amorphous In-Ga-Zn oxide (In:Ga:Zn = 2:3:1), Ga atom (bonded to 4 O; to 5 O without the defect; 3.83 Å from the defect) at an O vacancy (charge +2; the missing O was bonded to 1 In, 1 Ga and 1 Zn; nearest metals Zn at 1.7 Å, Ga at 1.9 Å, In at 2.3 Å, Ga at 3.5 Å and Ga at 3.8 Å); r²SCAN (remark: such values missed their lab check; a learned potential made the glass); nuclear quadrupole coupling constant C_Q of ⁷¹Ga 22.4 MHz; EFG asymmetry parameter η 0.24
amorphous Ga-Zn mixed oxide with a molar Ga-to-Zn ratio of 2:1, Ga atom (neighbours O at 1.83, 1.86 and 1.90 Å; H at 1.58 Å; nearest metal Ga at 3.10 Å; 1.58 Å from the defect) at an O vacancy holding two H (charge +2; as one H on metal and a hydroxyl; the missing O was bonded to 2 Ga and 2 Zn; nearest metals Ga at 1.7 Å, Ga at 2.3 Å, Zn at 2.4 Å, Zn at 2.5 Å and Ga at 3.5 Å); HSE06 on r2SCAN geometries (remark: such values missed their lab check; a learned potential made the glass; the sign means little, as η is near 1); nuclear quadrupole coupling constant C_Q of ⁷¹Ga 22.2 MHz; EFG asymmetry parameter η 0.89
a-Ga₂O₃, Ga atom (bonded to 5 O; 3.41 Å from the defect) at interstitial H (charge -1; as a hydroxyl; nearest metals Ga at 2.5 Å, Ga at 2.6 Å, Ga at 2.9 Å, Ga at 3.2 Å and Ga at 3.2 Å); r²SCAN (remark: such values missed their lab check; a learned potential made the glass; it may ionize in a larger cell; metals trap two of the electrons; the sign means little, as η is near 1); nuclear quadrupole coupling constant C_Q of ⁷¹Ga -11.7 MHz; EFG asymmetry parameter η 0.90
amorphous In-Ga oxide (In:Ga = 3:1), Ga atom (bonded to 4 O; 3.82 Å from the defect) at an O vacancy (charge +2; the missing O was bonded to 3 In; nearest metals In at 2.2 Å, In at 2.3 Å, In at 2.4 Å, Ga at 3.6 Å and Ga at 3.8 Å); HSE06 on r2SCAN geometries (remark: such values missed their lab check; a learned potential made the glass; includes a lasting rearrangement of the glass); nuclear quadrupole coupling constant C_Q of ⁷¹Ga -15.8 MHz
In-Ga-Zn oxide (amorphous, 3:2:1 metal atomic ratio), Ga atom (with a share of the trapped electrons; neighbours O at 1.86, 1.87 and 1.89 Å; nearest metal In at 2.53 Å; 1.68 Å from the defect) at an O vacancy holding one H (charge -1; as H on metal; the missing O was bonded to 2 In and 1 Ga; nearest metals Ga at 1.7 Å, In at 1.8 Å, In at 2.2 Å, Ga at 3.1 Å and Ga at 3.4 Å); r²SCAN (remark: such values missed their lab check; a learned potential made the glass; it may ionize in a larger cell; metals trap two of the electrons, and in HSE06 such forms are almost never as stable as charge +1); nuclear quadrupole coupling constant C_Q of ⁷¹Ga -11.1 MHz; EFG asymmetry parameter η 0.25
amorphous Ga-Zn mixed oxide with a molar Ga-to-Zn ratio of 1:2, Ga atom (with a share of the trapped electrons; neighbours O at 1.86, 1.87 and 1.99 Å; nearest metal Zn at 2.44 Å; 2.39 Å from the defect) at interstitial H (charge -1; as a hydroxyl; nearest metals Ga at 2.4 Å, Zn at 2.5 Å, Zn at 2.5 Å, Zn at 2.7 Å and Zn at 2.7 Å); r²SCAN (remark: such values missed their lab check; a learned potential made the glass; metals trap two of the electrons, and in HSE06 such forms are almost never as stable as charge +1; includes a lasting rearrangement of the glass); nuclear quadrupole coupling constant C_Q of ⁷¹Ga -26.6 MHz; EFG asymmetry parameter η 0.67
amorphous Ga-Zn mixed oxide with a molar Ga-to-Zn ratio of 5:1, Ga atom (neighbours O at 1.83, 1.84 and 1.91 Å; H at 1.55 Å; nearest metal Ga at 2.98 Å; 1.55 Å from the defect) at interstitial H (charge -1; as H on metal; nearest metals Ga at 1.6 Å, Zn at 2.2 Å, Zn at 2.8 Å, Ga at 2.9 Å and Ga at 3.0 Å); LAK on r2SCAN geometries (remark: such values missed their lab check; a learned potential made the glass; usually not the lowest form at this charge); nuclear quadrupole coupling constant C_Q of ⁷¹Ga -18.8 MHz; EFG asymmetry parameter η 0.78
amorphous In-Ga mixed oxide with a molar In-to-Ga ratio of 1:5, Ga atom (with a share of the trapped electrons; neighbours O at 1.86, 1.90 and 1.96 Å; nearest metal Ga at 2.62 Å; 1.41 Å from the defect) at an O vacancy (charge 0; the missing O was bonded to 1 In and 2 Ga; nearest metals Ga at 1.3 Å, Ga at 1.4 Å, In at 2.6 Å, Ga at 3.3 Å and In at 3.7 Å); r²SCAN (remark: such values missed their lab check; a learned potential made the glass); nuclear quadrupole coupling constant C_Q of ⁷¹Ga -23.3 MHz; EFG asymmetry parameter η 0.54
amorphous Ga-Zn mixed oxide with a molar Ga-to-Zn ratio of 1:5, Ga atom (bonded to 4 O; 2.75 Å from the defect) at an O vacancy holding two H (charge +2; as one H on metal and a hydroxyl; the missing O was bonded to 2 Ga and 1 Zn; nearest metals Ga at 1.7 Å, Zn at 2.0 Å, Ga at 2.9 Å, Zn at 3.0 Å and Ga at 3.3 Å); r²SCAN (remark: such values missed their lab check; a learned potential made the glass); nuclear quadrupole coupling constant C_Q of ⁷¹Ga 24.1 MHz; EFG asymmetry parameter η 0.28
amorphous InGaZnO₄ cooled from the melt at 3 K/ps, Ga atom (bonded to 4 O; 1.83 Å from the defect) at an O vacancy with one H 4.4 Å away (charge +1; as H on metal; the missing O was bonded to 2 Ga and 1 Zn; the metals nearest to the vacant site are Ga at 1.8 Å, Ga at 2.0 Å, Zn at 2.7 Å, Zn at 2.9 Å and Zn at 3.2 Å); LAK on r2SCAN geometries (remark: such values missed their lab check; a learned potential made the glass); nuclear quadrupole coupling constant C_Q of ⁷¹Ga 26.7 MHz
amorphous Ga-Zn mixed oxide with a molar Ga-to-Zn ratio of 1:1, Ga atom (bonded to 4 O at 1.81 to 1.92 Å) (the 3rd highest in coupling of 6 such), defect-free, quenched sample 3; HSE06 on r2SCAN geometries (remark: such values missed their lab check; a learned potential made the glass); nuclear quadrupole coupling constant C_Q of ⁷¹Ga -12.9 MHz
In-Ga-Zn oxide (amorphous, 3:1:2 metal atomic ratio), Ga atom (bonded to 4 O; 3.42 Å from the defect) at interstitial H (charge -1; as H on metal; nearest metals Zn at 1.7 Å, In at 1.8 Å, In at 2.8 Å, In at 2.8 Å and Ga at 3.4 Å); LAK on r2SCAN geometries (remark: such values missed their lab check; a learned potential made the glass; usually not the lowest form at this charge); nuclear quadrupole coupling constant C_Q of ⁷¹Ga 19.4 MHz
In-Ga-Zn oxide (amorphous, 4:1:1 metal atomic ratio), Ga atom (with a share of the trapped electrons; neighbours O at 1.86, 1.88 and 2.00 Å; nearest metal Zn at 2.44 Å; 4.07 Å from the defect) at interstitial H (charge -1; as a hydroxyl; nearest metals Zn at 2.4 Å, In at 2.7 Å, In at 3.1 Å, Ga at 3.1 Å and Ga at 3.2 Å); HSE06 on r2SCAN geometries (remark: such values missed their lab check; a learned potential made the glass; it may ionize in a larger cell; metals trap two of the electrons, and in HSE06 such forms are almost never as stable as charge +1; includes a lasting rearrangement of the glass); nuclear quadrupole coupling constant C_Q of ⁷¹Ga 23.0 MHz; EFG asymmetry parameter η 0.26
amorphous In-Ga mixed oxide with a molar In-to-Ga ratio of 2:1, Ga atom (bonded to 6 O at 1.86 to 2.17 Å), defect-free, quenched sample 8; HSE06 on r2SCAN geometries (remark: such values missed their lab check; a learned potential made the glass); nuclear quadrupole coupling constant C_Q of ⁷¹Ga -27.1 MHz
In-Ga-Zn oxide (amorphous, 1:4:1 metal atomic ratio), Ga atom (bonded to 5 O; 3.43 Å from the defect) at an O vacancy holding one H (charge +1; as H on metal; the missing O was bonded to 1 In and 3 Ga; nearest metals Ga at 1.9 Å, Ga at 2.1 Å, Ga at 2.5 Å, In at 2.5 Å and Ga at 3.2 Å); HSE06 on r2SCAN geometries (remark: such values missed their lab check; a learned potential made the glass; the sign means little, as η is near 1); nuclear quadrupole coupling constant C_Q of ⁷¹Ga 12.5 MHz
amorphous In-Ga mixed oxide with a molar In-to-Ga ratio of 1:2, Ga atom (bonded to 5 O and 1 H; to 5 O without the defect; 1.95 Å from the defect) at interstitial H (charge -1; as H on metal; nearest metals Ga at 1.6 Å, Ga at 2.0 Å, Ga at 2.9 Å, Ga at 3.0 Å and In at 3.1 Å); HSE06 on r2SCAN geometries (remark: such values missed their lab check; a learned potential made the glass; usually not the lowest form at this charge); nuclear quadrupole coupling constant C_Q of ⁷¹Ga -18.6 MHz